compound  symmetry  case  theory  remark  result  experimental value
Cu24BiAs7S32  Cm  -  r2SCANh  -  magnetic moment per atom 0.00 μ_B/atom  -
Ni4CaB  P6/mmm  -  r²SCAN  -  ρ_calc 6.48 g cm⁻³; energy above the convex hull of competing phases -6 meV atom⁻¹; cohesive energy (E_coh) 4.76 eV per atom; density of states at the Fermi level 0.52 per eV per atom  -
Be2Si2C3  P-4m2  H_{i}  a hydrogen-like model (on r2SCAN's band mass)  a hydrogen-like estimate  donor level below the CBM 0.03 eV; deepest defect level measured from the nearest band edge 0.03 eV  -
niobium ditelluride  Cmc21  -  optB86b-vdW  -  ρ_calc 7.26 g cm⁻³; energy above the convex hull of competing phases 6 meV atom⁻¹; density of states at the Fermi level 0.39 per eV per atom  NbTe2 (monoclinic, distorted octahedral, C2/m): density 7.37 g/cm³
SnCaSe2(001) surface  P4/mmm  -  r2SCAN+rVV10  -  surface energy σ 0.46 J/m²  -
cobalt phosphoselenide  Pbca  -  HSE06  -  calculated bandgap 1.47 eV  -
PtTl  P6/mmm  (0001) surface  r2SCAN+rVV10  -  surface energy σ 0.84 J/m²  -
dibarium nitride  R-3m  -  vdW-DF-cx  -  formation energy -0.59 eV per atom  -
Ga3PtCa2  Cm  -  r²SCAN  -  ρ_calc 6.52 g cm⁻³; energy above the convex hull of competing phases 2 meV atom⁻¹; cohesive energy (E_coh) 3.85 eV per atom; density of states at the Fermi level 0.31 per eV per atom  -
NdCsSe2  R-3m  -  r2SCAN+rVV10  -  bulk modulus B 38 GPa  -
GaIrRh2MgGe(001) surface  Pnma  -  r²SCAN  -  WF 4.56 eV  -
Ti7C6  R-3  element: C, temperature: 2000, vacancies: 0  PET-MAD, by classical dynamics  an upper limit  log₁₀ of the carbon tracer diffusion coefficient D* (or its upper limit) in the pristine crystal at 2000 K, from MD with a universal interatomic potential -8.07 cm²/s  -
BiHgSr2(100) surface  P4/mmm  -  r2SCAN+rVV10  -  surface energy σ 0.64 J/m²  -
PrLi2BO4  I-42m  -  r²SCAN  -  ρ_calc 4.92 g cm⁻³; energy above the convex hull of competing phases 71 meV atom⁻¹  -
Ca3CuAsSe2  P63/mmc  (20-23) surface  r2SCAN+rVV10  may be polar  surface energy σ 1.12 J/m²  -
barium telluride  P-3m1  -  r2SCAN+rVV10  -  formation energy -2.08 eV per atom  BaTe (NaCl type (B1), Fm-3m): formation enthalpy -1.38 eV/atom (298 K)
CuPaSi(10-12) surface  P63/mmc  -  r²SCAN  -  surface energy σ 1.71 J/m²  -
Cu26Na3  Cmcm  -  r2SCAN+rVV10  -  magnetic moment per atom 0.00 μ_B/atom  -
InY16Si11  P-4  dilute In dopant  r²SCAN  -  solution energy E_sol of the solute -0.24 eV; E_sol(dopant) at the solubility limit 0.66 eV; volume change per dopant atom 9.8 Å^3  -
Ra2P2S6(110) surface  P21/c  -  r2SCAN+rVV10  -  surface energy σ 0.30 J/m²  -
Sc3TiTa4C8  C2/m  -  r²SCAN  -  shear elastic modulus 205 GPa; elastic modulus 488 GPa  -
AgGa(CO3)2  R-3  -  r2SCAN+rVV10  -  formation energy -1.45 eV per atom  -
Ti12NaB6O6N6  P-62m  -  r²SCAN  -  V/N 10.3 Å^3/atom  -
B3ON2F  Pnnm  -  r2SCAN+rVV10  -  ρ_calc 2.40 g cm⁻³; cohesive energy (E_coh) 6.57 eV per atom  -
NiGeSi2P4  I-4  -  HSE06  -  calculated bandgap 0.82 eV  -
Ga2CuMg(110) surface  Pnma  -  r²SCAN  -  WF 4.15 eV  -
YGeS  P4/nmm  -  r2SCAN+rVV10  -  V/N 20.7 Å^3/atom  -
Ti4Hf2GaBiO16  P2  -  r2SCAN+rVV10  -  V/N 10.9 Å^3/atom  -
Cu2KPS4  I-42m  -  HSE06+D3  -  V/N 19.0 Å^3/atom  -
TlNaKRbF6  P21/c  -  r²SCAN  -  ρ_calc 4.54 g cm⁻³; cohesive energy (E_coh) 3.65 eV per atom  -
zinc orthoborate(101) surface  Pnnm  -  r²SCAN  -  surface energy σ 0.87 J/m²  -
Sn3PbO8  Cmmm  -  HSE06  -  calculated smallest direct gap 1.89 eV; calculated band gap including spin-orbit coupling 1.91 eV  -